Computed values

At the HSE06 on r2SCAN geometries level, an O atom (bonded to 1 In and 2 Ga; 2.98 Å from the defect) at an O vacancy holding one H (charge +1; as H on metal; the missing O was bonded to 1 Ga and 2 Zn; nearest metals Ga at 1.8 Å, Zn at 2.1 Å, Zn at 2.8 Å, In at 3.1 Å and Ga at 3.7 Å) in low-density amorphous structure of InGaZnO₄ at 4.75 grams per cubic centimetre (remark: such values missed their lab check; a learned potential made the glass) shows a quadrupole coupling C_Q of ¹⁷O of 4.25 MHz.